Crystal & Space group & Functional & net spin moment [μB/atom] \\
\hline
rhombohedral La$_2$ZnSiO$_6$ & R$\bar{3}$, no. 148 & r²SCAN & 0.00 \\